formula, space group, system, functional, remark, result
GaSb, F-43m, "B on Ga's site at the coherent twin boundary on (111), a rotation twin, charge 0", PBEsol on r2SCAN geometries, not checked against measurements, "E_seg at the site nearest the fault plane, negative for binding 0.030 eV; segregation energy at the lowest-energy site near the fault (negative = bound) -0.014 eV"
SiC, P63mc, "Hf on Si's site at the stacking fault (4,1) on (0001), 4H polytype, Zhdanov numbers counted towards the Si face, charge 0", r2SCAN (VASP), not checked against measurements, "ΔE_seg = E(site nearest fault plane) − E(bulk cubic site) 0.205 eV; minimum segregation energy over sites near the fault (with respect to the cubic site in the bulk, negative for attraction) 0.009 eV"
Cu (copper), #225, substitutional Au on the Cu site at the maximum of the generalized stacking fault energy (GSFE) curve for 1/2[1-10] slip on the (110) plane, r2SCAN, not checked against measurements, "E_seg at the site nearest the fault plane, negative for binding -0.010 eV; segregation energy at the lowest-energy site near the fault (negative = bound) -0.032 eV"
Rh, Fm-3m, interstitial O at the intrinsic stacking fault on (111), PBEsol on r2SCAN geometries, not checked against measurements, minimum segregation energy over the fault sites (E_seg < 0 when bound) 0.005 eV; segregation energy at the lowest-energy site near the fault (negative = bound) -0.036 eV
Os (osmium), #194, boron interstitial at the I_2 intrinsic stacking fault on the (0001) plane, RPBE on r2SCAN geometries, not checked against measurements, minimum segregation energy over the fault sites (E_seg < 0 when bound) -1.686 eV
GaN (gallium nitride), #186, "Sn substituting for N at the I1 intrinsic stacking fault on (0001), charge -1", r2SCAN, not checked against measurements, "dopant segregation energy at the site closest to the fault plane, taken from the side of the polar fault with the lower dopant energy, negative values meaning segregation is favored -0.053 eV"
AlAs (aluminum arsenide), #216, "substitutional B on the Al sublattice at an anti-phase boundary on (110), after sliding sideways from the ideal structure, charge 0", PBEsol on r2SCAN geometries, not checked against measurements; the reference site may not be converged, "E_seg at the site nearest the fault plane, negative for binding -0.648 eV"
MoSi2, I4/mmm, "Si vacancy at the stacking fault on (110), with a shift of 1/4[1-11]", PBEsol on r2SCAN geometries, not checked against measurements, "E_seg at the site nearest the fault plane, negative for binding -0.625 eV"